Computed values

amorphous HfO2 with 6.7 OH per nm², reaction SiMe2(C2H4CF3)(NMe2) → SiMe2(C2H4CF3)* + NMe2* (SiMe2(C2H4CF3)(NMe2) = (dimethylamino)dimethyl(3,3,3-trifluoropropyl)silane), 1.19 nm² cell / r2SCAN+rVV10 (remark: not checked against measurements; one patch of a glass that a learned potential made; other bonds change too) / reaction energy with the products still adsorbed, referenced to the separated reactants: -0.72 eV